DFT results

According to PET-OMat-S (machine-learned potential), rhombohedral Y-Ag-Zn-Ga compound Y4Ag2ZnGa (R-3m) has a c44 of 24.83 GPa, a VRH Poisson's ratio of 0.307, a longitudinal sound velocity vl (polycrystalline) of 4.005 km s⁻¹, a S-wave velocity of the polycrystalline material of 2.112 km s⁻¹ and a Debye temperature from elastic constants of 244.8 K.
At the vdW-DF2 level, tetragonal rubidium sodium niobium oxide Rb2NaNbO4 (I-42m) shows an enthalpy of formation of -2.48 eV/atom.